crystal	space group	system	method	remark	formation energy [eV]
tetragonal Cd2 Ge1 Se4	I4̄2m	point defect Va_Se (q = 0), 35-atom cell, from the pure elements	DFT (PBEsol)	-	1.70
MgHfTi2C	P4/mmm	neutral Ti vacancy, 30-atom cell, from the pure elements	DFT-LDA	doubtful: it includes the strain energy of another functional's geometry	3.92
tetragonal Ga1 Ge4 Rh3 Y2	P4̄m2	point defect Ga_Rh (q = 0) (5-fold site), 30-atom cell, from the pure elements	MACE-MPA-0 (machine-learned potential)	-	1.16
ScTi2Ga4	I4/mmm	neutral Ga-on-Sc antisite, 28-atom cell, from the pure elements	DFT-LDA	doubtful: it includes the strain energy of another functional's geometry	2.59